r²SCAN predicts that Mo2Fe21C6 [Fm-3m] has a bulk modulus of 250 GPa.
r²SCAN predicts that Ga2BaB2O7 [#63] has a bulk modulus of 89 GPa.
r²SCAN predicts that Hf2Se3 [#9] has a bulk modulus of 75 GPa.
r²SCAN gives Ba4P2O [#14] a bulk modulus of 41 GPa.
r2SCAN+rVV10 gives Sn2Se3 [#164] a bulk modulus of 38 GPa.
r²SCAN gives YLiB [#63] a bulk modulus of 33 GPa.
r²SCAN predicts that Ag3Te2 [#113] has a bulk modulus of 47 GPa.
r²SCAN predicts that TaNb4Ge3 [I4/mcm] has a bulk modulus of 194 GPa.
Experimentally, PbO (Pbcm) has a bulk modulus of 23 GPa (massicot, isothermal). r2SCAN+rVV10 gives β-PbO a bulk modulus of 29 GPa.
r²SCAN predicts that WTi3 [#225] has a bulk modulus of 153 GPa.
r2SCAN+rVV10 gives SrB2O4 [#60] a bulk modulus of 79 GPa.
r²SCAN gives Ac2S3 [#167] a bulk modulus of 53 GPa.